DFT (PBEsol) gives CaHfGeO₅ [#15] (+2% equibiaxial strain in (001)) a total energy per atom referenced to zero strain of 6.489 meV/atom and an average in-plane normal stress (+ tensile, − compressive) of 3.842 GPa.
GAM predicts that CZTSe (Cu₂ZnSnSe₄) [#121] (+2% equibiaxial strain in (110)) has a total energy per atom referenced to zero strain of 5.069 meV/atom and an average in-plane normal stress (+ tensile, − compressive) of 1.650 GPa.
rVV10 gives InGaSeTe [#156] (-1.5% equibiaxial strain in (0001)) a total energy per atom referenced to zero strain of 3.270 meV/atom and an average in-plane normal stress (+ tensile, − compressive) of -1.139 GPa.
r²SCAN-L predicts that InGaAsP [#115] (-1.5% uniaxial deformation along [001]) has a total energy per atom referenced to zero strain of 2.005 meV/atom and a tension-positive uniaxial stress of -1.047 GPa.
AM05 predicts that niobium diphosphide (NbP₂) [#12] (-1% equibiaxial strain in (001)) has a total energy per atom referenced to zero strain of 3.197 meV/atom and an average in-plane normal stress (+ tensile, − compressive) of -3.107 GPa.
DFT (LDA) predicts that Na2LiTaS4 [P-42m] (-2% uniaxial strain along [100]) has a total energy per atom referenced to zero strain of 1.455 meV/atom and a tension-positive uniaxial stress of -0.585 GPa.
PET-OMat-S (machine-learned potential) gives Ba₄N₂HBr [#166] (-0.75% equibiaxial strain in (0001)) a total energy per atom referenced to zero strain of 0.707 meV/atom and an average in-plane normal stress (+ tensile, − compressive) of -0.544 GPa.
PET-OMat-S (machine-learned potential) gives chalcopyrite copper aluminum ditelluride (-0.8% equibiaxial strain in (001)) a total energy per atom referenced to zero strain of 0.702 meV/atom and an average in-plane normal stress (+ tensile, − compressive) of -0.486 GPa.
MACE-MPA-0 (machine-learned potential) predicts that barium disilicide (BaSi₂) [#191] (-1% uniaxial deformation along [112̄0]) has a total energy per atom referenced to zero strain of 0.301 meV/atom and a tension-positive uniaxial stress of -0.390 GPa.
DFT (PBEsol) gives InGaZnO4 [R3m] (+1% biaxial strain in the (10-10) plane) a total energy per atom referenced to zero strain of 1.383 meV/atom and an average in-plane normal stress (+ tensile, − compressive) of 2.345 GPa.
TM predicts that half-Heusler NbIrGe [F-43m] (-1.5% uniaxial strain along [111]) has a total energy per atom referenced to zero strain of 0.285 meV/atom and a tension-positive uniaxial stress of -3.333 GPa.
PET-OMat-S (machine-learned potential) gives B2 TiCo (+4.5% shear deformation between [001] and [110]) a total energy per atom referenced to zero strain of 5.569 meV/atom and a shear stress τ of 2.969 GPa.
DFT (LDA) gives In2Te5 [I4/m] (-4.5% biaxial strain in the (001) plane) a total energy per atom referenced to zero strain of 28.55 meV/atom and an average in-plane normal stress (+ tensile, − compressive) of -3.664 GPa.
DFT (PBEsol) predicts that Ge3N4 [P31c] (+2.4% uniaxial strain along [11-20], other dimensions held) (remark: doubtful: two programs disagree under PBEsol) has a total energy per atom referenced to zero strain of 6.578 meV/atom.
DFT (PBEsol) predicts that monoclinic scandium oxide (+1.5% axial strain along [001] at fixed cross-section) has a total energy per atom referenced to zero strain of 2.748 meV/atom and a tension-positive uniaxial stress of 5.274 GPa.
DFT (r2SCAN) gives CuAu-ordered copper indium sulfide [#115] (-1.5% equibiaxial strain in (110)) a total energy per atom referenced to zero strain of 2.224 meV/atom and an average in-plane normal stress (+ tensile, − compressive) of -1.129 GPa.